Calculated properties

Within r2SCAN meta-GGA, GdZrO4 (P-1) is found to have a formation energy from the elements of -3.4 eV atom⁻¹.
In2AsN (P41212) was studied in r2SCAN+rVV10, where its formation energy from the elements equals -0.1 eV atom⁻¹.
SrAuSnF7 (P-1) was studied in r2SCAN meta-GGA, where its crystal density equals 4.69 g/cc, its formation energy with respect to competing phases equals 83 meV atom⁻¹ and its cohesive energy (E_coh) equals 4.20 eV atom⁻¹.
Within r2SCAN meta-GGA, In2N (P42/nmc) is found to have a V/N of 19 Å^3/atom.
LaPa3O4 (Pm-3m) was studied in r2SCAN meta-GGA, where its bulk modulus B equals 190 GPa.
Within r2SCAN meta-GGA, GaHfN (Pm) is found to have a V/N of 14 Å^3/atom.
Li2Si2O5·10H2O (Cc) was studied in r2SCAN+rVV10, where its magnetic moment per atom equals 0.0 Bohr magnetons per atom.
Within r2SCAN+U, NaMnScO3 (R3m) is found to have a magnetic moment per atom of 0.0 Bohr magnetons per atom.
Within r2SCAN+rVV10, the (0001) surface plane of ZnReCl6 (P-31c) is found to have a valence band maximum below the vacuum level of 6.9 eV.
Within r2SCAN meta-GGA, YInN2 (R-3m) is found to have a V/N of 14 Å^3/atom.
Within r2SCAN+rVV10, MgSi2Se5 (P-1) is found to have a crystal density of 3.93 g/cc, a formation energy with respect to competing phases of 58 meV atom⁻¹ and a cohesive energy (E_coh) of 3.82 eV atom⁻¹.
Within r2SCAN meta-GGA, Mg3GePo4 (Pm-3m) is found to have a formation energy from the elements of -0.5 eV atom⁻¹.